- SnPbCl₄ (#2): PBEsol static dielectric constant 25
- SrAg2Se2 (P-3m1): N12 (remark: doubtful) static dielectric constant 18
- RhAsSe (P213): r2SCAN+D3(BJ) static dielectric constant 22
- Mg₃ZnSeTe₃ (#8): r2SCAN static dielectric constant 8